Compound  Space group  Case  Theory  Computed minimum direct band gap [eV]
ordered Ga₀.₅Al₀.₅As₀.₅P₀.₅  Pm  -3% uniaxial deformation along [010]  GGA-PBEsol  1.100